{"compound": "orthorhombic Tl2GeO3", "space_group": "Pnma, no. 62", "method": "hybrid DFT (HSE06)", "theoretical direct band gap [eV]": 3.45}
{"compound": "tetragonal Cd4TeSeS2", "space_group": "I-42m, no. 121", "method": "hybrid DFT (HSE06)", "theoretical direct band gap [eV]": 1.59}
{"compound": "triclinic Li8NbO6", "space_group": "P-1, no. 2", "method": "hybrid DFT (HSE06)", "theoretical direct band gap [eV]": 2.03}
{"compound": "orthorhombic NaSr4SnSe3S", "space_group": "Pmmn, no. 59", "method": "hybrid DFT (HSE06)", "theoretical direct band gap [eV]": 1.42, "theoretical band gap with SOC [eV]": 1.03}
{"compound": "orthorhombic MgCd2Se2S", "space_group": "Cmc21, no. 36", "method": "hybrid DFT (HSE06)", "theoretical direct band gap [eV]": 2.46}
{"compound": "cubic Na3SbO3", "space_group": "I-43m, no. 217", "method": "DFT (r2SCAN)", "theoretical direct band gap [eV]": 3.44}
{"compound": "Cu2BeGeSe4", "space_group": "I-4", "method": "hybrid DFT (HSE06)", "theoretical direct band gap [eV]": 1.44, "theoretical band gap with SOC [eV]": 1.30}
{"compound": "monoclinic K4Sc2S5", "space_group": "P21/c, no. 14", "method": "hybrid DFT (HSE06)", "theoretical direct band gap [eV]": 2.95}